Q: What does GFN1-xTB (tight binding) give for TiO2(B) (+1% strain applied along the [100] axis) (remark: doubtful)?
A: The effective mass of electrons is 2.48 m0.
Experiment gives unstrained TiO2 (anatase, I41/amd) an electron mass of 1 m_e (smallest effective mass, slightly oxygen-deficient).

Task: estimate the HSE06 result for LaCuCdAs2 (space group P3m1).
Answer: effective mass of electrons 0.26 m0

Task: estimate the GFN1-xTB (tight binding) result for karrooite (MgTi2O5) (space group Cmcm) (strained +1.8% in shear between [010] and [100]) (remark: doubtful).
Answer: effective mass of electrons 2.26 m0

Q: What does r2SCAN+SOC give for RbLuTe2 (space group P63/mmc)?
A: The effective mass of electrons is 0.47 m0.

Task: estimate the r2SCAN result for Sr4BiBr5 (space group C2/m).
Answer: effective mass of electrons 0.37 m0

Task: estimate the r2SCAN result for ZrSnSe2S2 (space group P-4) (+1.6% (110) biaxial strain).
Answer: effective mass of electrons 0.64 m0

Q: What does GLLB-SC give for Pb3STe2 (space group Immm) (under biaxial strain of +3% in the (010) plane, other dimensions fixed) (remark: doubtful)?
A: The effective mass of electrons is 0.19 m0.

Task: estimate the PBEsol result for Sr2TiPtO6 (space group I4/m) (remark: doubtful).
Answer: effective mass of electrons 0.39 m0